DFT results

Formula & Space group & Case & Functional & Remark & Result \\
\hline
zinc sulfide & F-43m & migration of the Mg interstitial, zinc-blende, charge state +2 & HSE06 & - & ΔE$_{m}$ for 3D migration 0.94 eV \\
3C-silicon carbide & - & Fe$_\text{Si}$ center & r²SCAN with HSE06 band edges & - & E(+2/+1) - E$_{VBM}$ 0.43 eV; E$_{CBM}$ - E(+2/+1) 1.80 eV; E(+1/0) - E$_{VBM}$ 1.01 eV; E$_{CBM}$ - E(+1/0) 1.22 eV; E(0/-1) - E$_{VBM}$ 1.55 eV; E$_{CBM}$ - E(0/-1) 0.68 eV \\
La$_{3}$AgSiS$_{7}$ & P6$_{3}$ & Ag$_\text{La}$ center & HSE06 & - & E(0/-1) - E$_{VBM}$ 0.55 eV; E$_{CBM}$ - E(0/-1) 2.25 eV; E(-1/-2) - E$_{VBM}$ 0.86 eV; E$_{CBM}$ - E(-1/-2) 1.94 eV \\
LaPdSbO$_{6}$ & P312 & Mg$_\text{La}$ center & r²SCAN with HSE06 band edges & further charges may be stable & emission bandwidth at room temperature for electron capture by a center of charge 0 0.48 eV \\
K2NiF4-type Rb$_{2}$MgF$_{4}$ & - & (100) surface plane, outermost layer Rb$_{2}$MgF$_{4}$, subsurface Rb$_{2}$MgF$_{4}$, from the bulk band edges & HSE06 & - & electron affinity -0.48 eV \\
Sr$_{3}$Mn$_{2}$O$_{8}$ & R-3m & (0001) surface plane, outermost layer Sr, subsurface 3 O, from the bulk band edges & r²SCAN+U & - & electron affinity 1.52 eV \\
Ba$_{4}$Mn$_{3}$ScO$_{12}$ & R-3m & (01-12) surface plane, outermost layer BaO, subsurface Ba & r2SCAN & - & specific surface energy 1.03 J m-2 \\
Y$_{5}$AgTe$_{4}$ & I4/m & (101) surface plane, outermost layer Y, subsurface Te and Y and, on the other side, outermost layer Te, subsurface Y & r²SCAN+rVV10 & - & γ$_{avg}$ 1.03 J m-2; mean surface stress (f$_{xx}$ + f$_{yy}$)/2 (tension positive) 0.3 N/m \\
PtSnSe & Pca21 & F on Se's site, in the growth that favours it most & r²SCAN with HSE06 band edges & further charges may be stable & formation energy (charge +1, Fermi level at VBM) 0.76 eV; formation energy (charge 0, Fermi level at VBM) 1.40 eV \\
Zn2SnSiAs4 & I-4 & self-trapped hole & r2SCAN & no self-trapped carrier was found & E$_{ST}$ 0.00 eV \\
calcite CaCO3 & R-3c & (10-11) surface, ending in half a plane of CaO2 over CO, from the bulk band edges & HSE06 & - & electron affinity 0.13 eV \\
monoclinic hafnium oxide & P2$_{1}$/c & Mg$_\text{Hf}$-Sr$_\text{Hf}$ complex & HSE06 & Mg_Hf–Sr_Hf(-4) may not be converged & spin magnetic moment in the -4 charge state 0 Bohr magnetons \\
Ga3AlP4 & I-42m & P on Ga's site, site 2a at 0 0 0, in the growth that favours it most & r²SCAN with HSE06 band edges & - & formation energy (charge +2, Fermi level at VBM) -0.35 eV; formation energy (charge +1, Fermi level at VBM) 0.67 eV; formation energy (charge 0, Fermi level at VBM) 2.02 eV; formation energy (charge -1, Fermi level at VBM) 4.02 eV; formation energy (charge -2, Fermi level at VBM) 6.36 eV; formation energy (charge -3, Fermi level at VBM) 9.40 eV \\
Ba$_{2}$Ag$_{2}$CoO$_{2}$Se$_{2}$ & I4/mmm & (001) surface plane, outermost layer a half layer of Se, subsurface 2 Ag, from the bulk band edges & r2SCAN & - & electron affinity 4.89 eV \\
V$_{2}$B$_{3}$ & Cmcm & (131) surface plane, outermost layer B, subsurface B and VB & r2SCAN & - & scalar surface stress ½ Tr f (positive if tensile) 3.9 N/m \\
PZT 50/50 & R3m & Ni$_\text{Ti}$ center, optimal growth conditions for forming the defect & r²SCAN with HSE06 band edges & - & formation energy (charge -4, Fermi level at VBM) 11.01 eV \\
Ag$_{2}$Al$_{2}$Te$_{3}$S & C2 & H$_\text{i}$ center, optimal growth conditions for forming the defect & r²SCAN+rVV10 with HSE06 band edges & - & formation energy (charge +1, Fermi level at VBM) 0.90 eV; formation energy (charge -1, Fermi level at VBM) 2.59 eV \\
Ta$_{4}$Zn$_{3}$ & P6/mmm & (0001) surface plane, outermost layer Ta, subsurface 2 Ta & r2SCAN & - & work function 3.97 eV \\
stannite Ag$_{2}$CdGeSe$_{4}$ & - & self-localized electron & r²SCAN+rVV10 & no self-trapped carrier was found & E$_{ST}$ 0.00 eV \\
Mg$_{3}$NiO$_{4}$ & Pm-3m & - & r²SCAN+U & - & minimum Mg–O interatomic distance 2.10 Å; minimum Ni–O interatomic distance 2.10 Å \\
wurtz-kesterite Ag$_{2}$ZnSiS$_{4}$ & - & V$_\text{Ag}$ center, Wyckoff position 2a at (0, 0.15, 0), chemical potentials most favourable to the defect & r²SCAN with HSE06 band edges & - & formation energy (charge +1, Fermi level at VBM) 1.53 eV; formation energy (charge 0, Fermi level at VBM) 1.27 eV; formation energy (charge -1, Fermi level at VBM) 1.44 eV \\
Nb$_{3}$Al$_{2}$C & P4$_{1}$32 & isolated Sn impurity & r2SCAN & it replaces Al; with a chemical potential of -0.69 eV for the replaced atom & solution energy E$_{sol}$ (elemental solute reference) 0.22 eV \\
bixbyite indium oxide & Ia-3 & Mo$_\text{In}$-F$_\text{i}$ complex & r2SCAN & Mo_In–F_i(+2) is lower with its parts further apart; F_i can rearrange into a lower defect & binding energy E$_{b}$ for Mo$_\text{In}^{+3}$ + F$_\text{i}^{-1}$ → (Mo$_\text{In}$-F$_\text{i}$)$^{+2}$ (positive if bound) 1.24 eV \\
La$_{3}$AuSiS$_{7}$ & P6$_{3}$ & (10-10) surface plane, outermost layer S, subsurface S and La, from the bulk band edges & HSE06 & - & ionization potential (IP) 6.09 eV \\
lanthanum oxysulfate & C2/c & N$_\text{O}$ center, Wyckoff site 8f, x = 0.09, y = 0.37, z = 0.79 & r²SCAN with HSE06 band edges & - & emission bandwidth at room temperature for electron capture by a center of charge 0 0.78 eV \\
beta-Ga2O3 & C2/m & S on O's site next to Zr on Ga's site & HSE06 & S_O–Zr_Ga(+5) may not be converged; the host may rearrange around S_O–Zr_Ga(+5); S_O(+4) may not be converged; the host may rearrange around S_O(+4) & binding energy E$_{b}$ for Fermi level at the host's own trapped hole's level (positive if bound) -1.49 eV \\
Ba$_{2}$PdF$_{6}$ & Cmce & (100) surface plane, outermost layer a half layer of Pd, subsurface 2 F, from the bulk band edges & HSE06 & - & electron affinity 4.27 eV \\
O3-NaRhO2 & R-3m & interstitial Na & r²SCAN with HSE06 band edges & further charges may be stable & E(+1/0) - E$_{VBM}$ 2.28 eV; E$_{CBM}$ - E(+1/0) 0.94 eV \\
Nb21S8 & I4/m & (310) surface, ending in Nb over Nb and Nb & r2SCAN & - & scalar surface stress ½ Tr f (positive if tensile) 1.4 N/m \\
magnesium oxide & - & Ga$_\text{Mg}$-Ga$_\text{Mg}$ complex & r2SCAN & - & metastable E(+2/+1) - E$_{VBM}$ 4.67 eV; metastable E(+1/0) - E$_{VBM}$ 4.28 eV; metastable E(0/-1) - E$_{VBM}$ 5.31 eV; metastable E(-1/-2) - E$_{VBM}$ 5.06 eV \\
ZnBeSe2 & Pna21 & (110) surface, ending in BeSe over BeSe, from the bulk band edges & HSE06 & - & ionization potential (IP) 6.42 eV \\
LaErS$_{3}$ & P2$_{1}$/m & (100) surface plane, outermost layer S, subsurface Er (out of ErS), S (out of ErS) and LaS & r2SCAN & - & outward shift δz of outer S atoms with respect to mid-slab -0.26 Å \\